FeNiBe2 [P4/mmm], (110) face
functional: DFT (r2SCAN)
work function: 4.9 eV

Ta2W3Ge2Si8 [C2], (20-3) face
functional: r2SCAN+rVV10
work function: 4.6 eV

Nb5Se4 [I4/m], (110) face
functional: DFT (r2SCAN)
work function: 3.7 eV

Ca3YO4 [Pm-3m], (110) face
functional: DFT (r2SCAN)
work function: 2.5 eV

Fe2NiPd [P4/mmm], (110) surface
functional: DFT (r2SCAN)
work function: 4.5 eV

Rh4ZnAl3 [Im-3m], (211) surface
functional: DFT (r2SCAN)
work function: 4.5 eV

TaSi2 [I4/mmm], (103) surface
functional: DFT (r2SCAN)
work function: 4.4 eV
lab value: TaSi2 (P6222): work function 4.71 eV (298 K)

ThCoSb [F-43m], (100) face, no spin
functional: DFT (r2SCAN)
work function: 3.3 eV

MoIr2 [Pmmn], (010) face
functional: DFT (r2SCAN)
work function: 4.8 eV

ZrTaC2 [R-3m], (10-14) face
functional: DFT-PBEsol
work function: 3.6 eV

KAl3SnP4 [P63mc], (11-20) face
functional: r2SCAN+rVV10
work function: 4.4 eV

Mg5Si3 [I4/mcm], (112) surface
functional: DFT-PBEsol
work function: 3.4 eV

ScTaN2 [P63/mmc], (10-14) face
functional: DFT (r2SCAN)
work function: 2.9 eV

KBaCu2Sb2 [P-3m1], (11-24) surface
functional: r2SCAN+rVV10
work function: 3.8 eV

PdBi [P63/mmc], (10-11) face
functional: DFT (r2SCAN)
work function: 4.4 eV

PbU2O2 [I4/mmm], (101) face
functional: DFT (r2SCAN)
work function: 3.6 eV

Ac2Po3S2 [Cmcm], (010) surface
functional: DFT (r2SCAN)
work function: 4.5 eV

ErScZr2Ru4 [P4/mmm], (113) face
functional: DFT (r2SCAN)
work function: 3.7 eV

ordered Mg2.5Zn0.5Ga [I4/mcm], (001) face
functional: DFT (r2SCAN)
work function: 3.7 eV

MnCu3 [Pm-3m], (111) face
functional: DFT (r2SCAN)
work function: 4.6 eV

Pt6Si5 [P21/m], (102) face
functional: DFT (r2SCAN)
work function: 5.0 eV

Mg8GeSb [Pmmm], (012) surface
functional: r2SCAN+rVV10
work function: 3.3 eV

Ti2VW [F-43m], (210) surface
functional: DFT (r2SCAN)
work function: 3.8 eV

Pr2BC2 [I4/mmm], (211) face
functional: DFT (r2SCAN)
work function: 2.4 eV

RbBiO3 [Pm-3m], (310) surface
functional: DFT (r2SCAN)
work function: 5.9 eV

Sr4La5C18 [P4/mmm], (110) face
functional: DFT (r2SCAN)
work function: 2.3 eV

Hf4GeN3 [P63/mmc], (10-10) face
functional: r2SCAN+rVV10
work function: 3.1 eV

Mg4Hg2Si [P4/mmm], (112) face
functional: DFT (r2SCAN)
work function: 4.0 eV

Ti5RhSb3 [P63/mcm], (11-20) surface
functional: DFT-PBEsol
work function: 3.8 eV

Co2Pt3 [I4/mmm], (105) face
functional: DFT (r2SCAN)
work function: 5.2 eV

NiGe4As2 [Pnma], (001) face, no spin
functional: DFT (r2SCAN)
work function: 4.8 eV

Na8CaPd [Cmcm], (111) face
functional: DFT (r2SCAN)
work function: 2.9 eV